Relaxed structures from a DFT study of O on C's site at the double Shockley stacking fault (6,2) on (0001) in SiC (P63mc)

They can include metastable forms and reference structures, such as a clean host or a free molecule. Learned potentials proposed many of the starting structures, and made any amorphous part.

A guest at one site (C143OSi144), relaxed in r2SCAN:
288
Lattice="9.233 -5.3307 0 0 10.6614 0 -1.5388 0.8884 30.2153" pbc="T T T"
Si 4.617 -2.665 0.004
Si 7.694 -2.665 0.004
Si 0 0 0.004
Si 3.078 0 0.004
Si 6.156 0 0.004
Si 1.539 2.666 0.004
Si 4.617 2.666 0.004
Si 7.695 2.666 0.004
Si 0 5.331 0.004
Si 3.078 5.331 0.004
Si 6.156 5.331 0.004
Si 1.539 7.996 0.004
C 4.617 -2.663 1.893
C 7.694 -2.663 1.893
C 0 0.003 1.893
C 3.078 0.003 1.893
C 6.156 0.003 1.893
C 1.539 2.668 1.893
C 4.617 2.668 1.893
C 7.694 2.668 1.893
C 0 5.334 1.893
C 3.078 5.334 1.893
C 6.156 5.333 1.893
C 1.539 7.999 1.893
Si 7.695 -4.439 2.525
Si 3.078 -1.774 2.524
Si 6.156 -1.774 2.525
Si 1.539 0.892 2.525
Si 4.617 0.892 2.525
Si 7.694 0.892 2.525
Si 0 3.557 2.524
Si 3.078 3.557 2.524
Si 6.156 3.557 2.525
Si 1.539 6.222 2.524
Si 4.617 6.222 2.525
Si 0 8.888 2.524
C 7.695 -4.437 4.42
C 3.078 -1.771 4.42
C 6.156 -1.771 4.42
C 1.539 0.894 4.42
C 4.617 0.894 4.42
C 7.694 0.894 4.42
C 0 3.56 4.419
C 3.078 3.56 4.419
C 6.156 3.56 4.42
C 1.539 6.225 4.419
C 4.617 6.225 4.42
C 0 8.89 4.419
Si 4.617 -2.659 5.044
Si 7.695 -2.659 5.043
Si 0 0.006 5.044
Si 3.078 0.006 5.044
Si 6.155 0.006 5.044
Si 1.539 2.672 5.043
Si 4.617 2.671 5.043
Si 7.694 2.672 5.044
Si 0 5.337 5.043
Si 3.078 5.337 5.043
Si 6.156 5.337 5.044
Si 1.539 8.002 5.043
C 4.617 -2.656 6.934
C 7.695 -2.657 6.931
C 0.001 0.008 6.933
C 3.077 0.009 6.933
C 6.154 0.008 6.934
C 1.539 2.674 6.933
C 4.617 2.674 6.932
C 7.695 2.675 6.934
C 0 5.339 6.931
C 3.079 5.339 6.931
C 6.157 5.339 6.934
C 1.539 8.005 6.931
Si 6.156 -3.545 7.564
Si 1.539 -0.88 7.564
Si 4.615 -0.879 7.567
Si 7.694 -0.88 7.563
Si 0 1.786 7.563
Si 3.079 1.786 7.563
Si 6.156 1.786 7.564
Si 1.539 4.453 7.562
Si 4.618 4.451 7.563
Si 7.697 4.452 7.567
Si 0.001 7.117 7.563
Si 3.078 7.117 7.563
C 6.156 -3.543 9.457
C 1.539 -0.879 9.461
C 4.611 -0.875 9.467
C 7.692 -0.878 9.457
C 0 1.789 9.459
C 3.078 1.789 9.459
C 6.156 1.788 9.457
C 1.539 4.457 9.455
C 4.619 4.452 9.457
C 7.7 4.455 9.466
C 0.001 7.119 9.456
C 3.077 7.119 9.456
Si 4.616 -2.657 10.084
Si 7.692 -2.654 10.083
Si 0.009 0.015 10.087
Si 3.069 0.015 10.087
Si 6.155 0.012 10.085
Si 1.539 2.681 10.072
Si 4.619 2.677 10.083
Si 7.696 2.674 10.084
Si -0.003 5.344 10.08
Si 3.081 5.344 10.08
Si 6.157 5.343 10.085
Si 1.539 8.004 10.085
C 4.616 -2.656 11.968
C 7.694 -2.655 11.972
C 0.016 0.021 11.998
C 3.063 0.021 11.998
C 6.152 0.01 11.972
C 1.539 2.691 11.966
C 4.618 2.676 11.971
C 7.696 2.675 11.968
C -0.004 5.345 11.965
C 3.082 5.345 11.966
C 6.16 5.341 11.972
C 1.539 8.007 11.975
Si 1.539 0.932 12.535
Si 7.693 -4.433 12.598
Si 3.082 -1.771 12.599
Si 6.149 -1.767 12.601
Si 4.619 0.898 12.598
Si 7.692 0.898 12.601
Si -0.005 3.577 12.592
Si 3.083 3.577 12.593
Si 6.163 3.564 12.601
Si 1.539 6.221 12.599
Si 4.619 6.229 12.602
Si -0.003 8.892 12.6
O 1.539 1.152 14.388
C 7.726 -4.443 14.482
C 3.121 -1.798 14.467
C 6.155 -1.779 14.485
C 4.584 0.889 14.482
C 7.683 0.88 14.488
C 0.001 3.566 14.479
C 3.078 3.565 14.479
C 6.156 3.552 14.485
C 1.539 6.206 14.476
C 4.628 6.211 14.488
C -0.041 8.864 14.469
Si 6.163 -3.552 15.119
Si 4.619 -0.891 15.111
Si 7.684 -0.889 15.118
Si -0.051 1.838 15.122
Si 3.125 1.836 15.121
Si 6.149 1.779 15.119
Si 4.627 4.442 15.118
Si 7.692 4.44 15.111
Si 1.54 4.45 15.11
Si 0.011 7.096 15.13
Si 3.067 7.095 15.13
Si 1.541 9.318 15.277
C 4.613 -0.896 16.998
C 7.694 -0.899 17
C 0.019 1.762 16.974
C 3.058 1.762 16.973
C 6.151 1.767 16.999
C 1.539 4.436 17
C 4.617 4.431 17
C 7.698 4.435 16.998
C -0.014 7.089 17.013
C 3.091 7.089 17.013
C 6.16 7.098 16.999
C 1.538 9.767 17.054
Si 7.695 -2.674 17.615
Si 3.075 -0.007 17.633
Si 6.156 -0.009 17.63
Si 1.539 2.66 17.63
Si 4.616 2.656 17.615
Si 7.691 2.651 17.633
Si -0.006 5.321 17.637
Si 3.085 5.321 17.637
Si 6.154 5.322 17.63
Si 1.539 7.966 17.62
Si 4.62 7.981 17.633
Si 0.002 10.655 17.634
C 7.7 -2.679 19.507
C 3.08 -0.009 19.516
C 6.157 -0.01 19.515
C 1.539 2.654 19.511
C 4.611 2.652 19.507
C 7.692 2.657 19.517
C 0.001 5.318 19.521
C 3.077 5.317 19.521
C 6.155 5.321 19.515
C 1.539 7.977 19.522
C 4.619 7.988 19.517
C -0.002 10.652 19.516
Si 6.157 -1.786 20.14
Si 1.539 0.877 20.137
Si 4.618 0.876 20.143
Si 7.696 0.879 20.141
Si 0.002 3.544 20.143
Si 3.076 3.544 20.143
Si 6.154 3.544 20.14
Si 1.539 6.205 20.15
Si 4.616 6.21 20.14
Si 7.694 6.207 20.143
Si 0.001 8.872 20.141
Si 3.078 8.872 20.142
C 6.158 -1.786 22.029
C 1.539 0.88 22.028
C 4.617 0.881 22.03
C 7.695 0.88 22.031
C 0.001 3.543 22.031
C 3.078 3.543 22.031
C 6.153 3.545 22.029
C 1.539 6.208 22.036
C 4.617 6.211 22.03
C 7.694 6.211 22.03
C 0 8.876 22.031
C 3.078 8.876 22.031
Si 4.617 -0.897 22.659
Si 7.695 -0.897 22.662
Si 0 1.768 22.662
Si 3.078 1.768 22.662
Si 6.156 1.769 22.662
Si 1.539 4.432 22.663
Si 4.616 4.434 22.662
Si 7.694 4.434 22.659
Si 0.001 7.1 22.662
Si 3.077 7.1 22.662
Si 6.156 7.1 22.662
Si 1.539 9.764 22.661
C 4.618 -0.894 24.555
C 7.695 -0.894 24.557
C 0 1.77 24.557
C 3.078 1.77 24.557
C 6.156 1.771 24.556
C 1.539 4.435 24.558
C 4.616 4.436 24.556
C 7.694 4.436 24.555
C 0 7.102 24.557
C 3.078 7.102 24.557
C 6.156 7.102 24.556
C 1.539 9.767 24.556
Si 6.156 -1.782 25.18
Si 1.539 0.883 25.181
Si 4.617 0.883 25.18
Si 7.695 0.883 25.181
Si 0 3.548 25.181
Si 3.078 3.548 25.181
Si 6.155 3.548 25.18
Si 1.539 6.213 25.18
Si 4.617 6.214 25.181
Si 7.694 6.213 25.18
Si 0 8.879 25.18
Si 3.078 8.879 25.18
C 6.156 -1.78 27.069
C 1.539 0.885 27.07
C 4.617 0.885 27.069
C 7.694 0.885 27.07
C 0 3.55 27.07
C 3.078 3.55 27.07
C 6.156 3.551 27.069
C 1.539 6.216 27.069
C 4.617 6.216 27.07
C 7.694 6.216 27.069
C 0 8.882 27.069
C 3.078 8.882 27.069
Si 7.694 -2.668 27.701
Si 3.078 -0.003 27.701
Si 6.156 -0.003 27.701
Si 1.539 2.663 27.701
Si 4.617 2.663 27.701
Si 7.695 2.663 27.701
Si 0 5.328 27.701
Si 3.078 5.328 27.701
Si 6.156 5.328 27.701
Si 1.539 7.993 27.7
Si 4.617 7.993 27.701
Si 0 10.659 27.701
C 4.617 -2.665 29.596
C 7.694 -2.666 29.596
C 0 0 29.596
C 3.078 0 29.596
C 6.156 0 29.596
C 1.539 2.665 29.596
C 4.617 2.665 29.596
C 7.695 2.665 29.596
C 0 5.331 29.596
C 3.078 5.331 29.596
C 6.156 5.331 29.596
C 1.539 7.996 29.595

A guest at one site (C143OSi144), relaxed in r2SCAN:
288
Lattice="9.233 -5.3307 0 0 10.6614 0 -1.5388 0.8884 30.2153" pbc="T T T"
Si 4.617 -2.665 0.008
Si 7.695 -2.665 0.007
Si 0.001 0.001 0.007
Si 3.078 0.001 0.007
Si 6.156 0.001 0.008
Si 1.54 2.666 0.007
Si 4.617 2.666 0.008
Si 7.695 2.666 0.008
Si 0.001 5.331 0.008
Si 3.078 5.331 0.008
Si 6.156 5.331 0.008
Si 1.54 7.997 0.008
C 4.619 -2.666 1.897
C 7.697 -2.666 1.896
C 0.003 0 1.896
C 3.081 0 1.896
C 6.158 0 1.897
C 1.542 2.665 1.896
C 4.619 2.665 1.897
C 7.697 2.665 1.897
C 0.003 5.33 1.897
C 3.081 5.33 1.897
C 6.158 5.33 1.897
C 1.542 7.996 1.897
Si 7.697 -4.443 2.528
Si 3.081 -1.778 2.528
Si 6.159 -1.778 2.528
Si 1.542 0.888 2.528
Si 4.62 0.888 2.528
Si 7.698 0.888 2.528
Si 0.003 3.553 2.528
Si 3.081 3.553 2.528
Si 6.159 3.553 2.528
Si 1.542 6.218 2.528
Si 4.62 6.218 2.528
Si 0.003 8.884 2.528
C 7.7 -4.444 4.423
C 3.083 -1.779 4.422
C 6.161 -1.779 4.422
C 1.544 0.887 4.423
C 4.622 0.886 4.422
C 7.7 0.887 4.423
C 0.006 3.552 4.423
C 3.083 3.552 4.423
C 6.161 3.552 4.423
C 1.544 6.217 4.423
C 4.622 6.217 4.423
C 0.006 8.883 4.423
Si 4.622 -2.668 5.046
Si 7.7 -2.668 5.046
Si 0.006 -0.002 5.047
Si 3.084 -0.002 5.046
Si 6.161 -0.002 5.046
Si 1.544 2.663 5.047
Si 4.622 2.663 5.046
Si 7.7 2.664 5.047
Si 0.006 5.328 5.047
Si 3.083 5.328 5.047
Si 6.162 5.328 5.047
Si 1.545 7.994 5.046
C 4.624 -2.669 6.935
C 7.702 -2.669 6.935
C 0.008 -0.003 6.936
C 3.086 -0.003 6.936
C 6.164 -0.003 6.935
C 1.546 2.661 6.936
C 4.624 2.662 6.935
C 7.702 2.664 6.937
C 0.009 5.327 6.937
C 3.084 5.326 6.937
C 6.164 5.327 6.937
C 1.547 7.993 6.935
Si 6.164 -3.557 7.566
Si 1.547 -0.893 7.566
Si 4.626 -0.893 7.565
Si 7.703 -0.892 7.566
Si 0.008 1.774 7.567
Si 3.086 1.774 7.566
Si 6.164 1.774 7.566
Si 1.547 4.436 7.571
Si 4.625 4.439 7.567
Si 7.704 4.44 7.57
Si 0.008 7.104 7.567
Si 3.085 7.103 7.566
C 6.166 -3.558 9.46
C 1.55 -0.894 9.462
C 4.63 -0.895 9.459
C 7.704 -0.894 9.46
C 0.009 1.773 9.464
C 3.089 1.772 9.462
C 6.166 1.775 9.46
C 1.548 4.432 9.47
C 4.626 4.438 9.46
C 7.709 4.442 9.47
C 0.01 7.103 9.46
C 3.086 7.102 9.46
Si 7.702 -2.669 10.088
Si 0.018 0.001 10.09
Si 3.092 -0.007 10.075
Si 6.169 -0.003 10.084
Si 1.548 2.651 10.09
Si 4.628 2.663 10.086
Si 7.705 2.661 10.088
Si 0.007 5.327 10.087
Si 3.088 5.325 10.088
Si 6.164 5.328 10.087
Si 1.548 7.989 10.086
Si 4.627 7.988 10.083
C 7.704 -2.67 11.978
C 0.027 0.004 12.001
C 3.1 -0.012 11.969
C 6.17 -0.003 11.969
C 1.55 2.642 12.002
C 4.627 2.661 11.974
C 7.706 2.664 11.975
C 0.008 5.326 11.971
C 3.085 5.323 11.975
C 6.165 5.328 11.972
C 1.548 7.991 11.975
C 4.627 7.986 11.969
Si 1.577 0.867 12.538
Si 6.157 -1.777 12.602
Si 4.639 0.882 12.596
Si 7.704 0.886 12.605
Si 0.008 3.555 12.603
Si 3.088 3.551 12.601
Si 6.168 3.556 12.604
Si 1.545 6.209 12.604
Si 4.624 6.214 12.605
Si 7.699 6.213 12.603
Si 0.008 8.879 12.601
Si 3.096 8.87 12.595
O 1.768 0.757 14.391
C 3.089 -1.782 14.482
C 6.145 -1.77 14.479
C 4.627 0.883 14.482
C 7.693 0.903 14.491
C 3.062 3.526 14.485
C 0.003 3.603 14.47
C 6.154 3.556 14.489
C 1.538 6.221 14.488
C 4.604 6.214 14.491
C 7.656 6.194 14.472
C 0.016 8.913 14.485
Si 6.15 -3.538 15.133
Si 4.624 -0.891 15.113
Si 7.679 -0.891 15.133
Si 3.153 1.789 15.124
Si 6.161 1.787 15.121
Si 1.538 4.447 15.114
Si 4.616 4.437 15.122
Si 7.691 4.442 15.114
Si 0.006 7.114 15.123
Si 3.073 7.1 15.121
Si 1.567 9.699 15.125
Si -0.391 2.006 15.279
C 1.536 -0.864 16.977
C 4.612 -0.885 17.003
C 7.685 -0.867 17.016
C 3.055 1.768 16.976
C 6.146 1.784 17.003
C 1.531 4.443 17.001
C 4.606 4.444 17.002
C 7.69 4.45 17.001
C -0.006 7.117 17.002
C 3.068 7.113 17.003
C 6.133 7.106 17.016
C -0.005 1.78 17.057
Si 7.668 -2.649 17.624
Si -0.004 0.006 17.637
Si 3.073 0.003 17.633
Si 6.151 0.012 17.64
Si 1.532 2.667 17.637
Si 4.609 2.671 17.619
Si 7.686 2.669 17.633
Si -0.01 5.342 17.636
Si 3.071 5.337 17.633
Si 6.142 5.336 17.636
Si 1.532 8.002 17.618
Si 4.605 7.996 17.64
C 4.606 -2.657 19.524
C 7.678 -2.655 19.525
C 3.068 0.007 19.515
C 6.144 0.007 19.524
C 1.533 2.673 19.519
C 4.603 2.668 19.511
C 7.686 2.67 19.518
C -0.005 5.338 19.52
C 3.07 5.337 19.518
C 6.148 5.334 19.52
C 1.53 8.008 19.51
C -0.008 10.665 19.519
Si 7.684 -4.434 20.145
Si 3.07 -1.77 20.146
Si 1.529 0.895 20.14
Si 4.607 0.893 20.146
Si 7.686 0.893 20.143
Si -0.011 3.561 20.145
Si 3.068 3.561 20.146
Si 6.147 3.558 20.143
Si 1.532 6.226 20.143
Si 4.61 6.226 20.144
Si -0.011 8.891 20.146
Si 6.144 -1.769 20.153
C 7.688 -4.437 22.034
C 3.069 -1.771 22.034
C 6.146 -1.77 22.039
C 1.532 0.894 22.031
C 4.608 0.894 22.034
C 7.688 0.893 22.034
C -0.006 3.559 22.034
C 3.072 3.559 22.034
C 6.147 3.557 22.032
C 1.533 6.227 22.032
C 4.61 6.224 22.034
C -0.007 8.889 22.034
Si 6.15 -3.548 22.666
Si 1.531 -0.883 22.665
Si 4.609 -0.883 22.666
Si 7.688 -0.884 22.666
Si -0.007 1.782 22.664
Si 3.07 1.782 22.665
Si 6.148 1.781 22.665
Si 1.532 4.448 22.663
Si 4.61 4.447 22.665
Si 7.687 4.447 22.662
Si -0.006 7.112 22.665
Si 3.072 7.113 22.665
C 6.151 -3.55 24.56
C 1.534 -0.884 24.56
C 4.611 -0.884 24.561
C 7.69 -0.884 24.56
C -0.004 1.781 24.559
C 3.073 1.781 24.56
C 6.151 1.78 24.56
C 1.535 4.447 24.558
C 4.612 4.446 24.56
C 7.689 4.445 24.558
C -0.004 7.111 24.56
C 3.073 7.112 24.56
Si 7.69 -4.439 25.183
Si 3.073 -1.773 25.184
Si 6.151 -1.773 25.184
Si 1.534 0.892 25.184
Si 4.612 0.892 25.184
Si 7.69 0.892 25.184
Si -0.004 3.558 25.183
Si 3.073 3.558 25.183
Si 6.151 3.557 25.183
Si 1.535 6.223 25.183
Si 4.612 6.223 25.184
Si -0.005 8.888 25.183
C 7.692 -4.44 27.072
C 3.075 -1.774 27.073
C 6.153 -1.774 27.073
C 1.537 0.891 27.073
C 4.614 0.891 27.073
C 7.692 0.891 27.073
C -0.002 3.556 27.072
C 3.076 3.556 27.072
C 6.153 3.556 27.072
C 1.537 6.222 27.072
C 4.614 6.222 27.073
C -0.002 8.887 27.072
Si 4.615 -2.663 27.704
Si 7.693 -2.663 27.703
Si -0.002 0.002 27.704
Si 3.076 0.002 27.704
Si 6.154 0.002 27.704
Si 1.537 2.668 27.704
Si 4.615 2.668 27.704
Si 7.692 2.668 27.704
Si -0.002 5.333 27.704
Si 3.076 5.333 27.704
Si 6.154 5.333 27.704
Si 1.537 7.998 27.704
C 4.617 -2.664 29.599
C 7.695 -2.664 29.599
C 0 0.001 29.599
C 3.078 0.001 29.599
C 6.156 0.001 29.599
C 1.539 2.666 29.599
C 4.617 2.666 29.599
C 7.695 2.666 29.599
C 0 5.332 29.599
C 3.078 5.332 29.599
C 6.156 5.332 29.599
C 1.539 7.997 29.599

A guest at one site (C143OSi144), relaxed in r2SCAN:
288
Lattice="9.233 -5.3307 0 0 10.6614 0 -1.5388 0.8884 30.2153" pbc="T T T"
Si 7.695 -2.673 0.007
Si 3.078 -0.008 0.007
Si 6.155 -0.008 0.007
Si 1.539 2.658 0.007
Si 4.617 2.658 0.007
Si 7.694 2.658 0.007
Si 0 5.323 0.008
Si 3.078 5.323 0.007
Si 6.156 5.323 0.008
Si 1.539 7.988 0.007
Si 4.617 7.988 0.007
Si 0 10.654 0.007
C 7.695 -2.671 1.895
C 3.078 -0.005 1.895
C 6.156 -0.005 1.895
C 1.539 2.66 1.895
C 4.617 2.66 1.895
C 7.694 2.66 1.895
C 0 5.325 1.895
C 3.078 5.325 1.895
C 6.156 5.325 1.895
C 1.539 7.991 1.895
C 4.617 7.991 1.895
C 0 10.656 1.895
Si 6.156 -1.782 2.527
Si 1.539 0.884 2.527
Si 4.617 0.884 2.527
Si 7.694 0.884 2.527
Si 0 3.549 2.527
Si 3.078 3.549 2.527
Si 6.156 3.549 2.527
Si 1.539 6.214 2.527
Si 4.617 6.214 2.527
Si 7.694 6.214 2.527
Si 0 8.88 2.527
Si 3.078 8.879 2.527
C 6.156 -1.779 4.421
C 1.539 0.886 4.421
C 4.617 0.886 4.421
C 7.694 0.886 4.421
C 0 3.551 4.421
C 3.078 3.551 4.421
C 6.156 3.551 4.421
C 1.539 6.217 4.421
C 4.617 6.217 4.421
C 7.694 6.217 4.421
C 0 8.882 4.421
C 3.078 8.882 4.421
Si 7.694 -2.667 5.046
Si 3.078 -0.002 5.046
Si 6.156 -0.002 5.046
Si 1.539 2.663 5.046
Si 4.617 2.663 5.047
Si 7.694 2.663 5.046
Si 0 5.329 5.046
Si 3.078 5.329 5.046
Si 6.156 5.329 5.046
Si 1.539 7.994 5.046
Si 4.617 7.994 5.046
Si 0 10.659 5.046
C 4.617 -2.665 6.934
C 7.694 -2.665 6.934
C 0 0 6.934
C 3.078 0 6.934
C 6.156 0 6.934
C 1.539 2.666 6.934
C 4.617 2.666 6.934
C 7.694 2.666 6.934
C 0 5.331 6.934
C 3.078 5.331 6.934
C 6.156 5.331 6.934
C 1.539 7.996 6.934
Si 6.156 -3.553 7.566
Si 1.539 -0.888 7.566
Si 4.617 -0.888 7.566
Si 7.694 -0.888 7.567
Si 0 1.778 7.566
Si 3.078 1.778 7.566
Si 6.156 1.778 7.566
Si 1.539 4.443 7.566
Si 4.617 4.443 7.567
Si 7.695 4.443 7.566
Si 0 7.108 7.566
Si 3.078 7.108 7.566
C 6.156 -3.551 9.46
C 1.539 -0.885 9.46
C 4.616 -0.885 9.46
C 7.694 -0.885 9.461
C 0 1.78 9.46
C 3.078 1.78 9.46
C 6.156 1.78 9.46
C 1.539 4.445 9.46
C 4.617 4.445 9.461
C 7.695 4.445 9.46
C 0 7.111 9.46
C 3.078 7.111 9.46
Si 4.617 -2.662 10.086
Si 7.694 -2.662 10.086
Si 0 0.004 10.086
Si 3.078 0.004 10.086
Si 6.155 0.004 10.087
Si 1.539 2.669 10.086
Si 4.617 2.669 10.086
Si 7.695 2.669 10.086
Si 0 5.334 10.085
Si 3.078 5.334 10.085
Si 6.157 5.335 10.087
Si 1.539 8 10.084
C 4.617 -2.66 11.974
C 7.694 -2.66 11.974
C 0.001 0.006 11.974
C 3.078 0.006 11.974
C 6.154 0.006 11.976
C 1.539 2.671 11.975
C 4.617 2.671 11.974
C 7.695 2.671 11.974
C 0 5.337 11.974
C 3.078 5.337 11.974
C 6.158 5.337 11.975
C 1.539 8.002 11.972
Si 7.697 -4.435 12.604
Si 3.077 -1.77 12.6
Si 6.156 -1.771 12.601
Si 1.539 0.894 12.602
Si 4.615 0.896 12.604
Si 7.693 0.894 12.601
Si -0.001 3.56 12.6
Si 3.079 3.56 12.6
Si 6.156 3.56 12.601
Si 1.539 6.227 12.598
Si 4.618 6.225 12.601
Si 0.001 8.891 12.6
C 7.7 -4.432 14.498
C 3.077 -1.768 14.488
C 6.156 -1.769 14.489
C 1.539 0.895 14.493
C 4.611 0.898 14.498
C 7.692 0.896 14.489
C 0 3.563 14.491
C 3.079 3.563 14.491
C 6.156 3.562 14.489
C 1.539 6.23 14.487
C 4.619 6.227 14.489
C 0.001 8.893 14.488
Si 6.156 -3.545 15.118
Si 1.539 -0.883 15.117
Si 4.616 -0.884 15.117
Si 7.692 -0.88 15.115
Si 0.01 1.79 15.12
Si 3.068 1.79 15.12
Si 6.155 1.786 15.118
Si 7.696 4.447 15.117
Si 1.539 4.454 15.106
Si 4.619 4.451 15.115
Si -0.003 7.118 15.114
Si 3.082 7.118 15.114
C 6.16 -3.547 17.006
C 1.539 -0.88 17.009
C 4.616 -0.883 17.002
C 7.694 -0.881 17.006
C 0.014 1.793 17.031
C 3.064 1.793 17.031
C 6.152 1.784 17.006
C 4.617 4.45 17.006
C 7.695 4.448 17.002
C 1.539 4.466 17
C -0.003 7.119 17
C 3.082 7.119 17
Si 4.619 -2.659 17.632
Si 7.693 -2.661 17.631
Si -0.005 0.005 17.631
Si 3.084 0.004 17.631
Si 6.149 0.007 17.633
Si 1.539 2.704 17.556
Si 4.618 2.671 17.631
Si 7.692 2.672 17.632
Si 6.163 5.338 17.633
Si -0.003 5.351 17.625
Si 3.082 5.351 17.625
Si 1.539 7.995 17.631
O 1.538 2.929 19.428
C 7.726 -2.668 19.517
C 3.12 -0.027 19.502
C 6.156 -0.005 19.519
C 4.584 2.664 19.517
C 7.683 2.654 19.521
C 0 5.342 19.513
C 3.079 5.34 19.513
C 6.155 5.325 19.519
C 1.539 7.983 19.511
C 4.629 7.985 19.522
C -0.039 10.636 19.503
Si 6.164 -1.778 20.15
Si 4.619 0.883 20.139
Si 7.684 0.885 20.148
Si 6.148 3.553 20.15
Si 1.54 6.225 20.139
Si 4.627 6.216 20.148
Si 7.692 6.214 20.139
Si -0.049 3.613 20.153
Si 3.124 3.61 20.152
Si 0.008 8.87 20.158
Si 3.069 8.87 20.158
Si 1.541 0.467 20.29
C 6.159 -1.789 22.033
C 4.613 0.878 22.029
C 7.694 0.876 22.033
C 0.02 3.536 22.008
C 3.058 3.536 22.008
C 6.152 3.541 22.033
C 1.539 6.21 22.031
C 4.617 6.206 22.033
C 7.698 6.209 22.029
C -0.012 8.864 22.044
C 3.09 8.864 22.044
C 1.539 0.877 22.08
Si 4.619 -0.904 22.668
Si 7.695 -0.9 22.651
Si 0.001 1.766 22.667
Si 3.077 1.767 22.667
Si 6.155 1.765 22.665
Si 1.539 4.435 22.665
Si 4.616 4.431 22.652
Si 7.692 4.428 22.668
Si -0.005 7.095 22.67
Si 3.083 7.095 22.67
Si 6.155 7.096 22.665
Si 1.539 9.741 22.661
C 7.699 -0.904 24.549
C 4.613 4.427 24.549
C 4.618 -0.899 24.561
C -0.001 1.766 24.557
C 3.079 1.766 24.557
C 6.156 1.764 24.558
C 1.539 4.428 24.555
C 7.693 4.431 24.561
C 0.001 7.092 24.562
C 3.078 7.092 24.562
C 6.155 7.094 24.558
C 1.539 9.75 24.565
Si 6.157 -1.789 25.181
Si 1.539 0.871 25.18
Si 4.618 0.877 25.185
Si 7.695 0.874 25.182
Si 0.001 3.54 25.183
Si 3.077 3.54 25.183
Si 6.154 3.541 25.181
Si 1.539 6.206 25.186
Si 4.616 6.205 25.182
Si 7.693 6.207 25.185
Si 0.001 8.87 25.186
Si 3.078 8.87 25.186
C 6.157 -1.787 27.069
C 1.539 0.877 27.069
C 4.617 0.878 27.072
C 7.694 0.876 27.07
C 0.001 3.544 27.07
C 3.078 3.544 27.07
C 6.154 3.543 27.069
C 1.539 6.208 27.073
C 4.617 6.207 27.07
C 7.695 6.209 27.072
C -0.001 8.873 27.074
C 3.08 8.873 27.074
Si 7.695 -2.675 27.704
Si 3.078 -0.011 27.704
Si 6.155 -0.011 27.703
Si 1.539 2.654 27.703
Si 4.617 2.655 27.704
Si 7.693 2.654 27.703
Si 0 5.32 27.704
Si 3.078 5.32 27.704
Si 6.156 5.32 27.703
Si 1.539 7.986 27.704
Si 4.618 7.985 27.703
Si 0 10.651 27.704
C 7.695 -2.673 29.597
C 3.078 -0.008 29.597
C 6.155 -0.008 29.597
C 1.539 2.657 29.597
C 4.617 2.658 29.597
C 7.694 2.657 29.597
C 0 5.323 29.597
C 3.078 5.323 29.597
C 6.156 5.322 29.597
C 1.539 7.988 29.598
C 4.618 7.987 29.597
C 0 10.653 29.597
